{"compound": "barium zincate", "space_group": "No. 152", "method": "DFT-PBEsol", "elastic constant C33 [GPa]": 130.6, "elastic constant C44 [GPa]": 39.94, "Poisson's ratio (Hill average)": 0.336, "longitudinal speed of sound in a polycrystal [km/s]": 4.848, "transverse speed of sound in a polycrystal [km/s]": 2.413, "elastic Debye temperature [K]": 316.9}
{"compound": "ZrPdAg", "space_group": "P63/mmc", "method": "DFT-PBEsol", "elastic constant C33 [GPa]": 207.6, "elastic constant C44 [GPa]": 30.77, "Poisson's ratio (Hill average)": 0.402, "longitudinal speed of sound in a polycrystal [km/s]": 4.439, "transverse speed of sound in a polycrystal [km/s]": 1.801, "elastic Debye temperature [K]": 233.5}
{"compound": "intermetallic LaAu₄AgGa₂", "space_group": "No. 166", "method": "DFT-PBEsol", "elastic constant C33 [GPa]": 121.7, "elastic constant C44 [GPa]": 30.08, "Poisson's ratio (Hill average)": 0.388, "longitudinal speed of sound in a polycrystal [km/s]": 3.329, "transverse speed of sound in a polycrystal [km/s]": 1.427, "elastic Debye temperature [K]": 178.6}
{"compound": "intermetallic WCo₂Ni", "space_group": "No. 139", "method": "DFT-PBEsol", "elastic constant C33 [GPa]": 416.9, "elastic constant C44 [GPa]": 177.2, "Poisson's ratio (Hill average)": 0.301, "longitudinal speed of sound in a polycrystal [km/s]": 6.008, "transverse speed of sound in a polycrystal [km/s]": 3.204, "elastic Debye temperature [K]": 474.6}